Calculated properties

We ran DFT (r2SCAN) on SrGeF6 (#166) and found that its electron effective mass m* is 0.60 m0.
We ran r2SCAN+D3(BJ) on rhombohedral MoS2 (+6.75% [11-20]/[0001] shear strain) (remark: doubtful) and found that its electron effective mass m* is 0.66 m0. Measurements on MoS2 (P63/mmc) find an electron mass of 0.85 m_e (approximate, electron-doped surface layer, density of order 1e13 cm-2, ARPES).
We ran hybrid DFT (HSE06) on Sr2Ca4SeTe5 (C2/m) (+2% uniaxial strain along [010], other dimensions held) (remark: doubtful) and found that its electron effective mass m* is 0.36 m0.
When Mo2W2S7Te (P3m1) (+1.6% uniaxial strain along [11-20], other dimensions held) is calculated with rev-vdW-DF2 (remark: doubtful: the gap is so narrow that the bands may be inverted), the electron effective mass m* is 0.44 m0.
When Na6PO5Br (F-43m) is calculated with DFT (PBEsol), the electron effective mass m* is 0.42 m0.
We ran optB86b-vdW on ZnGaAlSe4 (#82) and found that its electron effective mass m* is 0.16 m0.
We ran DFT (PBEsol) on Li4HF3 (#221) (-1.5% uniaxial strain parallel to [111]) (remark: doubtful: two programs disagree under PBEsol) and found that its electron effective mass m* is 1.26 m0.
When ZnGeO3 (P21/m) is calculated with optB88-vdW, the electron effective mass m* is 0.30 m0.
When C20H24N4O10 (#2) is calculated with PBEsol+D3(BJ) (remark: doubtful), the electron effective mass m* is 5.17 m0.
We ran DFT (PBEsol) on TlCdCrBr6 (#149) and found that its electron effective mass m* is 0.99 m0.
When ZrS3 (#63) (P = 4.5 GPa) is calculated with r2SCAN+D3(BJ) (remark: doubtful), the electron effective mass m* is 0.79 m0.
When Ga2S3 (Cm) (-0.8% uniaxial strain along [001]) is calculated with GLLB-SC, the electron effective mass m* is 0.38 m0.